DFT results

compound; space group; system; theory; remark; result
tetragonal NbNiSi2; P4/nmm, no. 129; -; TM; -; "DOS within ~0.2 eV of EF 0.501 states/eV per atom; spin polarisation in the vicinity of the Fermi level -13.70 %; largest on-site spin moment 0.349 μB"
rhombohedral Y8SiTe3Se3; R-3m, no. 166; neutral Si interstitial (Si(i)), 30-atom cell, from the pure elements; rev-vdW-DF2; doubtful: it includes the strain energy of another functional's geometry; E_f -2.79 eV
beta-TeI; C2/m; neutral I-on-Te antisite (3-fold site), 24-atom cell; r²SCAN+D3(BJ); -; "mean radial displacement of the defect's first coordination shell (positive outward) 0.291 Å; maximum atomic displacement in the host lattice 0.519 Å"
monoclinic SrZn3; C2/m, no. 12; -; PET-OMAD-S (machine-learned potential); -; mean atomic volume 19.6 Å3/atom
monoclinic AgHg2InS4; Cm, no. 8; -; PET-MAD-S 1.6+D3(BJ) (machine-learned potential); -; lowest Γ-point phonon frequency excluding acoustic modes (imaginary reported as negative) 11.26 cm^-1
monoclinic TaW3S3Se5; Cm, no. 8; neutral missing Se atom (VSe) (site 1 of 5), 24-atom cell, from the pure elements; r²SCAN+rVV10; -; E_f 3.46 eV
MgZrTa2O8; P2; F substituting for O (site 2 of 4), 1 in 16; DD-PBE0; -; "theoretical largest spacing between adjacent energy levels near the Fermi level 4.020 eV; theoretical gap between the highest occupied and lowest unoccupied levels 1.822 eV; total spin moment per cell 1 μB; largest on-site spin moment 0.523 μB"
LaRuPdSi2; I-4m2; Ba substituting for La, 1 in 9; DFT (LDA); -; DOS within ~0.4 eV of EF 0.579 states/eV per atom
tetragonal RbAgI2 (100); I-4m2, no. 119; 4.5 Å film; DFT-HSE06; -; theoretical band gap 3.53 eV
hexagonal Sc3Ru3BP2; P-62m, no. 189; -; HSE12s; -; DOS within ~0.2 eV of EF 0.120 states/eV per atom
triclinic NbSe2Cl2; P-1, no. 2; 2D sheet, 2 layers; TASK; -; electron affinity 3.78 eV
Pt2In3; P-3m1; (0001) surface, 5.5 Å film; DFT (LDA); doubtful: it includes the strain energy of another functional's geometry; surface energy γ 1.17 J m-2
hexagonal HfNbN2; P-6m2, no. 187; P atom occupying a N lattice site (PN) (next to 3 Hf and 3 Nb), 1 in 24; SOGGA; -; DOS within ~0.4 eV of EF 0.298 states/eV per atom
La5Y3Sb8; R-3m; Hf substituting for Y, 1 in 6; DFT-r2SCAN; -; substitution energy 1.85 eV
InGaAl4P6; P3m1; neutral P vacancy (site 6 of 6), 36-atom cell, from the pure elements; DFT-PBEsol; -; E_f 3.68 eV
rhombohedral CsAcSSe; R3m, no. 160; -; TASK; doubtful; orientationally averaged effective hole mass (harmonic average) 1.256 m_0
RhPdZnGa; F-43m; (110) surface, 17.0 Å film; DFT-HSE06; -; DOS within ~0.2 eV of EF 0.305 states/eV per atom
tetragonal Mg2CuAl; P4mm, no. 99; -; MACE-MPA-0 (machine-learned potential); without LO-TO splitting; maximum zone-center phonon frequency (no LO-TO splitting) 238 cm^-1
monoclinic GaAl4B3N8; Cm, no. 8; neutral missing Al atom (VAl) (site 3 of 4), 48-atom cell, from the pure elements; PET-OMat-S (machine-learned potential); -; E_f 8.23 eV
monoclinic CoRuP2; P21/m, no. 11; -; DFT-r2SCAN; -; shortest interatomic distance 2.225 Å
Sm3InN; Pm-3m; Sn substituting for In, 1 in 8; DFT-PBEsol; -; substitution energy -1.06 eV
orthorhombic SrCaInN; Cmcm, no. 63; -; PET-MAD-S 1.6 (machine-learned potential); -; lowest Γ-point phonon frequency excluding acoustic modes (imaginary reported as negative) 46.05 cm^-1
hexagonal BaAuSn; P63/mmc, no. 194; -; OFR2; doubtful: it includes the strain energy of another functional's geometry; ΔEf -0.73 eV atom⁻¹
VOBr2; Immm; sheet, 1 layer; HSE06+D3(BJ); -; magnetic moment 0.25 μ_B/atom
monoclinic Ni2Zr3Ge4 (010); C2/m, no. 12; 8.0 Å film; r²SCAN+rVV10; -; work function 4.35 eV
InAl2B2As5; Cm; (010) surface, 5.6 Å film; DFT-HSE06; -; valence band maximum below the vacuum level 5.50 eV
orthorhombic Pb2Cd6Se4TeS3; Fmm2, no. 42; -; WC; -; effective mass of electrons 0.22 m_0
monoclinic Au4In4SnBi3; Pm, no. 6; -; DFT-r2SCAN; -; "average distance between Bi and its 3 nearest neighbours 2.947 Å; average distance between Sn and its 3 nearest neighbours 2.865 Å"
trigonal Ni2Al2Se5; P-3m1, no. 164; 2D sheet, 1 layer; DFT-HSE06; "not the ground state; doubtful"; theoretical band gap 0.00 eV
monoclinic Ni3Cu; C2/m, no. 12; -; DFT-r2SCAN; -; "DOS within ~0.4 eV of EF 1.016 states/eV per atom; spin polarisation in the vicinity of the Fermi level -68.49 %; largest on-site spin moment 0.798 μB"
Ni2AuCu8; C2/m; -; DFT-HSE06; doubtful: it includes the strain energy of another functional's geometry; ΔEf 0.04 eV atom⁻¹
hexagonal Ti3Ir2Sn3; P-62m, no. 189; Nb atom occupying a Ti lattice site (NbTi), 1 in 9; DFT-r2SCAN; -; substitution energy 0.70 eV